## Mo6Cs2Te3S3 (space group #189)
r2SCAN+rVV10 results
ρ_calc: 5.97 g/cm^3
E_compound − E_competing phases: -6 meV atom⁻¹
E_coh per atom: 4.68 eV/atom

## SrCo2Ge2 (space group I4/mmm)
r²SCAN results
ρ_calc: 6.68 g/cm^3
DOS(EF): 0.33 per eV per atom